Within r2SCAN+rVV10 shifted to the HSE06 gap, C11H9FN2O2 (P-1) is found to have a refractive index at 589 nm (at 38° from a) of 1.68, a refractive index at 589 nm (nearly perpendicular to the ab plane) of 1.72 and a refractive index at 589 nm (at 31° from b) of 2.01.